First-principles data

formula, system, functional, remark, "segregation energy E_seg (zero: solute substituting in bulk HfO2, negative: bound) [eV]"
Si substituting for Hf at the (101) twin boundary in monoclinic HfO2, "Hf site at 3.4 Å from the boundary plane, net charge 0, 1 solute/0.82 nm²", r²SCAN, not checked against measurements, -0.02